Simulation summary

wurtzite AlN (P63mc), Sr on Al's site, charge +1, spin 1, about Cs symmetry, nucleus: Al with 4 N at 1.85 to 1.90 Å, 1.9 Å from the atom with the most spin, mean of 4 alike
functional: r2SCAN on HSE06 geometries
e²qQ/h of ²⁷Al: 5.84 MHz
Voronoi spin population of the atom: -0.006 electrons

theta-Al$_2$O$_3$ (C2/m, No. 12), Vac$_{Al}$–N$_{O}$ pair, charge +1, spin 1/2, on the Al site with 4 O at a mean 1.77 Å and the O site with 3 Al at a mean 1.83 Å, about C1 symmetry, nucleus: Al with 6 O at 1.83 to 2.07 Å, 3.12 Å from the atom with the most spin
functional: PBEsol on HSE06 geometries
e²qQ/h of ²⁷Al: 7.43 MHz
Voronoi spin population of the atom: 0.013 electrons